DFT results

LDA on r²SCAN geometries gives slip by 1/2[1-11] on the (110) plane in MoSi$_{2}$ (I4/mmm) (interplanar spacing 2.26 Å at the slip plane) (remark: not checked against measurements) an unstable SFE with out-of-plane relaxation only of 2416 mJ/m². r²SCAN predicts that slip by 1/6[11-2] on (111) in AlAs (F-43m) (in the glide set, beside an intrinsic fault, as in twinning) (remark: not checked against measurements) has a γ$_{us}$ (normal relaxation only, referenced to perfect crystal) of 1357 mJ/m², a normalized displacement at the GSFE curve maximum, with atoms relaxed only normal to the fault plane of 0.5, a maximum restoring stress, relaxation along the plane normal only of 18.77 GPa and a total fault energy after complete slip with respect to the perfect lattice (normal relaxation only) of 23.8 mJ/m². LDA on r²SCAN geometries gives slip by 1/2[1-10] on (110) in GaAs (F-43m) (remark: not checked against measurements) an unstable SFE with out-of-plane relaxation only of 1497 mJ/m². HSE06 on r²SCAN geometries gives slip on (010) with slip vector [001] in O$_{2}$Sn (P4$_{2}$/mnm) (interplanar spacing 0.92 Å at the slip plane) (remark: not checked against measurements) an unstable stacking-fault energy, also relaxed sideways of 2686 mJ/m². PBEsol on r²SCAN geometries gives slip by 1/2[1-10] on the (111) plane in Ge (Fd-3m) (shuffle set, 2% biaxial compressive strain in the slip plane) (remark: not checked against measurements) an unstable SFE with out-of-plane relaxation only of 1099 mJ/m². LDA on r²SCAN geometries predicts that slip on (110) with slip vector [001] in GaNi (Pm-3m) (remark: not checked against measurements) has an unstable stacking-fault energy, also relaxed sideways of 375 mJ/m². LDA on r²SCAN geometries gives slip by 1/3[1-100] on the (0001) plane in CdS (P6$_{3}$mc) (glide-set plane, stretched 3% along the slip-plane normal, with the work term of that constant normal stress included in the energy) (remark: not checked against measurements) an unstable SFE with out-of-plane relaxation only of 619 mJ/m² and a γ-surface energy at the full slip vector, atoms relaxed only perpendicular to the slip plane of 8.3 mJ/m². LDA on r²SCAN geometries gives slip by 1/3[01-1-1] on the (01-12) plane in Ga$_{2}$O$_{3}$ (R-3c) (interplanar spacing 1.43 Å at the slip plane) (remark: not checked against measurements) an unstable SFE with out-of-plane relaxation only of 3601 mJ/m². r²SCAN predicts that slip by 1/2[1-10] on the (111) plane in AsIn (F-43m) (shuffle set, p = 2×10²⁰ cm⁻³) (remark: not checked against measurements) has an unstable stacking-fault energy, also relaxed sideways of 775 mJ/m² and a fractional slip displacement at the energy maximum, with lateral as well as normal relaxation of 0.5. LDA on r²SCAN geometries gives slip by 1/3[-1-123] on (11-22) in ZnO (P63mc) (between atomic planes 1.04 Å apart) (remark: not checked against measurements) an unstable SFE with out-of-plane relaxation only of 1776 mJ/m². LDA on r²SCAN geometries gives slip by 1/3[2-1-10] on the (0001) plane in SZn (P6$_{3}$mc) (slip between the widely spaced atomic planes (shuffle)) (remark: not checked against measurements) an unstable stacking-fault energy, also relaxed sideways of 854 mJ/m². PBEsol on r²SCAN geometries gives slip by 1/2[1-10] on the (111) plane in BN (F-43m) (glide set) (remark: not checked against measurements; the true top may lie between two points) an unstable stacking-fault energy, also relaxed sideways of 3596 mJ/m². LDA on r²SCAN geometries gives slip on (001) with slip vector [100] in NiSi$_{2}$ (Fm-3m) (interplanar spacing 1.35 Å at the slip plane) (remark: not checked against measurements) an unstable SFE with out-of-plane relaxation only of 1628 mJ/m². LDA on r²SCAN geometries gives slip by 1/3[-12-10] on (10-11) in Cd (P63/mmc) (remark: not checked against measurements) an unstable stacking-fault energy, also relaxed sideways of 332 mJ/m². r²SCAN gives slip by 1/3[-12-10] on the (10-10) plane in Os (P6$_{3}$/mmc) (remark: not checked against measurements; the true top may lie between two points) an unstable stacking-fault energy, also relaxed sideways of 1512 mJ/m² and a fractional slip displacement at the energy maximum, with lateral as well as normal relaxation of 0.33. r²SCAN predicts that slip by 1/3[-12-10] on the (10-10) plane in Ru (P6$_{3}$/mmc) (2% in-plane biaxial compression) (remark: not checked against measurements) has an unstable SFE with out-of-plane relaxation only of 1059 mJ/m², a normalized displacement at the GSFE curve maximum, with atoms relaxed only normal to the fault plane of 0.38 and a maximum restoring stress, relaxation along the plane normal only of 17.26 GPa. PBEsol on r²SCAN geometries gives slip by 1/2[1-10] on the (111) plane in AuCu$_{3}$ (Pm-3m) (interplanar spacing at the slip plane 2.12 Å, 2% biaxial tensile strain in the slip plane) (remark: not checked against measurements) an unstable SFE with out-of-plane relaxation only of 614 mJ/m² and a γ-surface energy at the full slip vector, atoms relaxed only perpendicular to the slip plane of 153 mJ/m². LDA on r²SCAN geometries predicts that slip on (001) with slip vector [010] in NbP (I4$_{1}$md) (interplanar spacing 1.91 Å at the slip plane) (remark: not checked against measurements) has an unstable SFE with out-of-plane relaxation only of 2173 mJ/m². PBEsol on r²SCAN geometries predicts that slip by 1/2[1-10] on the (111) plane in TeZn (F-43m) (shuffle plane, 3% compression along the slip-plane normal, work done against that constant stress included) (remark: not checked against measurements) has an unstable stacking-fault energy, also relaxed sideways of 589 mJ/m². RPBE on r²SCAN geometries gives slip by [010] on (001) in TiSi (Pnma) (between atomic planes 1.28 Å apart, axes b < c < a) (remark: not checked against measurements) an unstable SFE with out-of-plane relaxation only of 2811 mJ/m². PBEsol on r²SCAN geometries predicts that slip by 1/3[-12-10] on the (10-10) plane in CdSe (P6$_{3}$mc) (interplanar spacing 2.51 Å at the slip plane) (remark: not checked against measurements) has an unstable SFE with out-of-plane relaxation only of 492 mJ/m². LDA on r²SCAN geometries predicts that slip by 1/2[1-11] on (110) in CoAl (Pm-3m) (under 2% compressive biaxial strain in the plane) (remark: not checked against measurements) has an unstable stacking-fault energy, also relaxed sideways of 1332 mJ/m². HSE06 on r²SCAN geometries gives slip by 1/6[11-2] on the (111) plane in AsB (F-43m) (glide set, free-hole concentration of 10×10²⁰ cm⁻³) (remark: not checked against measurements) an unstable SFE with out-of-plane relaxation only of 2176 mJ/m² and a γ-surface energy at the full slip vector, atoms relaxed only perpendicular to the slip plane of 49.9 mJ/m². r²SCAN predicts that slip by 1/2[1-10] on the (111) plane in CSi (F-43m) (shuffle set, n = 2×10²⁰ cm⁻³) (remark: not checked against measurements) has an unstable stacking-fault energy, also relaxed sideways of 3800 mJ/m² and a fractional slip displacement at the energy maximum, with lateral as well as normal relaxation of 0.5. RPBE on r²SCAN geometries gives slip by 1/2[1-10] on the (111) plane in CTa (Fm-3m) (remark: not checked against measurements) an unstable SFE with out-of-plane relaxation only of 2446 mJ/m². r²SCAN predicts that slip by 1/3[1-100] on (0001) in Zn (P63/mmc) (remark: not checked against measurements) has an unstable SFE with out-of-plane relaxation only of 161 mJ/m², a normalized displacement at the GSFE curve maximum, with atoms relaxed only normal to the fault plane of 0.63, a maximum restoring stress, relaxation along the plane normal only of 2.83 GPa and a γ-surface energy at the full slip vector, atoms relaxed only perpendicular to the slip plane of 127 mJ/m². RPBE on r²SCAN geometries gives slip by 1/6[11-2] on the (111) plane in Cu (Fm-3m) (second-layer slip adjacent to an intrinsic SF, as for deformation twinning) (remark: not checked against measurements) a γ$_{us}$ (normal relaxation only, referenced to perfect crystal) of 174 mJ/m² and a total fault energy after complete slip with respect to the perfect lattice (normal relaxation only) of 40.7 mJ/m². r²SCAN predicts that slip by 1/3[-1-123] on the (11-22) plane in Re (P6$_{3}$/mmc) (remark: not checked against measurements) has an unstable SFE with out-of-plane relaxation only of 2969 mJ/m², a normalized displacement at the GSFE curve maximum, with atoms relaxed only normal to the fault plane of 0.69 and a maximum restoring stress, relaxation along the plane normal only of 29.42 GPa. RPBE on r²SCAN geometries predicts that slip on (010) with slip vector [100] in Cu$_{3}$Ge (Pmmn) (sheared between atomic layers spaced 2.08 Å, unit-cell edges in the order b < c < a) (remark: not checked against measurements) has an unstable stacking-fault energy, also relaxed sideways of 332 mJ/m². PBEsol on r²SCAN geometries gives slip by 1/3[-12-10] on the (10-10) plane in BeO (P6$_{3}$mc) (interplanar spacing 1.55 Å at the slip plane) (remark: not checked against measurements) an unstable SFE with out-of-plane relaxation only of 2567 mJ/m². r²SCAN predicts that slip by 1/6[11-2] on the (111) plane in SeZn (F-43m) (twinning GSFE path, glide set, starting from a crystal with an intrinsic stacking fault on the adjacent plane) (remark: not checked against measurements) has a γ$_{us}$ (normal relaxation only, referenced to perfect crystal) of 724 mJ/m², a normalized displacement at the GSFE curve maximum, with atoms relaxed only normal to the fault plane of 0.5, a maximum restoring stress, relaxation along the plane normal only of 10.22 GPa and a total fault energy after complete slip with respect to the perfect lattice (normal relaxation only) of 18.2 mJ/m². LDA on r²SCAN geometries gives slip by 1/6[11-2] on the (111) plane in Pb (Fm-3m) (second-layer slip adjacent to an intrinsic SF, as for deformation twinning) (remark: not checked against measurements) a γ$_{us}$ (normal relaxation only, referenced to perfect crystal) of 70.7 mJ/m² and a total fault energy after complete slip with respect to the perfect lattice (normal relaxation only) of 45.5 mJ/m².